Calculated properties

Formula  Space group  Theory  Bulk modulus [GPa]
rhombohedral SrCaIrGa  R3m, rhombohedral  r2SCAN+rVV10  33
cubic ScMgPd2  Fm-3m, cubic  r²SCAN  112